Simulation summary

We ran DFT-r2SCAN on LuZrF7 (P21) and found that its static permittivity is 8.

When tetragonal silver tetraiodocadmate (I-42m) is calculated with r2SCAN+rVV10, the static permittivity is 6.

When BaCaF4 (Cmc21) is calculated with DFT-r2SCAN, the static permittivity is 9.

When LiBaLuF6 (P312) is calculated with DFT-r2SCAN, the static permittivity is 10.

We ran r2SCAN+rVV10 on LiBiCl4 (I41/a) and found that its static permittivity is 38.

When K2Te2 (P-62m) is calculated with r2SCAN+rVV10, the static permittivity is 6.

We ran r2SCAN+D4 on Sc3AsO6 (P-3) and found that its static permittivity is 14.

We ran r2SCAN+rVV10 on KPaO3 (Pnma) and found that its static permittivity is 17.

When Rb2I6BrCl (P1) is calculated with r2SCAN+rVV10, the static permittivity is 16.

When Li5Ta5W3O24 (R3) is calculated with DFT-r2SCAN, the static permittivity is 36.

When Li3LuF6 (R3) is calculated with r2SCAN+rVV10, the static permittivity is 8.

When KSbSe2 (C2/c) is calculated with r2SCAN+rVV10, the static permittivity is 17.

We ran r2SCAN+D4 on Cd3Te3O8Cl2 (P21212) and found that its static permittivity is 18.

We ran r2SCAN+rVV10 on CsInO (R3m) and found that its static permittivity is 16.

When B1 thallous chloride is calculated with r2SCAN+rVV10, the static permittivity is 16. In experiments on TlCl (CsCl type (B2), Pm-3m), the static permittivity is 32 (at 0.5-1 MHz).

We ran DFT-r2SCAN on rhombohedral potassium metaniobate (R3m) and found that its static permittivity is 34. In experiments on KNbO3 (Amm2), the static permittivity is 700 (293 K, approximate value).

When Pt4Ge3As2Se3 (R3) is calculated with DFT-r2SCAN, the static permittivity is 26.

When TlGa2AsSe6 (P1) is calculated with r2SCAN+rVV10, the static permittivity is 17.

When Bi4Re2O13 (P1) is calculated with r2SCAN+rVV10, the static permittivity is 47.

We ran r2SCAN+rVV10 on Pb2BrCl3 (Pn-3m) and found that its static permittivity is 41.

When ScZr2O5Br (Pmn21) is calculated with r2SCAN+D4, the static permittivity is 15.

We ran DFT-r2SCAN on Sn3SeS2 (P3) and found that its static permittivity is 17.

We ran DFT-r2SCAN on Cs3AgO (R-3) and found that its static permittivity is 9.

When LiCdInS2 (R3m) is calculated with DFT-PBEsol, the static permittivity is 18.

We ran r2SCAN+rVV10 on lithium hexafluorophosphate (R-3) and found that its static permittivity is 4.

We ran DFT-r2SCAN on K3Ta3O6(BO3)2 (P-62m) and found that its static permittivity is 41.

When KLiBe2F6 (I-42d) is calculated with r2SCAN+rVV10, the static permittivity is 5.

When Na4Si5O12 (Ima2) is calculated with r2SCAN+rVV10, the static permittivity is 5.

When dipotassium peroxide (Cmce) is calculated with DFT-HSE06, the static permittivity is 6.

We ran DFT-r2SCAN on Li3TlCl6 (C2/m) and found that its static permittivity is 12.

We ran DFT-r2SCAN on CsKV2S6 (P1) and found that its static permittivity is 15.

When NaAgI2 (Pmn21) is calculated with DFT-r2SCAN, the static permittivity is 5.